{"compound": "AlVO3", "space_group": "P21/m", "method": "r2SCAN+U", "electron effective mass [m_e]": 6.30}
{"compound": "RuNaCsCl6", "space_group": "C2, no. 5", "method": "r2SCAN+rVV10", "electron effective mass [m_e]": 34.00}
{"compound": "RhBa4SbO8", "space_group": "Cmmm, no. 65", "method": "r2SCAN", "electron effective mass [m_e]": 0.87}
{"compound": "Cr3Ag8O12I2", "space_group": "P63/m, no. 176", "method": "r2SCAN", "electron effective mass [m_e]": 5.30}
{"compound": "Ni4RaO8", "space_group": "R-3m, no. 166", "method": "r2SCAN+U", "electron effective mass [m_e]": 3.20}
{"compound": "InNdBaO4", "space_group": "P21/c, no. 14", "method": "r2SCAN", "electron effective mass [m_e]": 0.37}
{"compound": "NpNaSe2", "space_group": "R-3m, no. 166", "method": "r2SCAN+rVV10", "electron effective mass [m_e]": 0.40}
{"compound": "K4CdF6", "space_group": "R-3c", "method": "r2SCAN", "electron effective mass [m_e]": 0.59}
{"compound": "Li2BaMgP2O8", "space_group": "P-3, no. 147", "method": "r2SCAN", "electron effective mass [m_e]": 0.50}
{"compound": "ULi2Cl5", "space_group": "Pmmn, no. 59", "method": "r2SCAN+U", "electron effective mass [m_e]": 3.40}
{"compound": "Bi2PdFeHf2", "space_group": "I-42d, no. 122", "method": "r2SCAN", "electron effective mass [m_e]": 0.44}
{"compound": "USbSe4", "space_group": "C2/m, no. 12", "method": "r2SCAN+rVV10", "electron effective mass [m_e]": 5.60}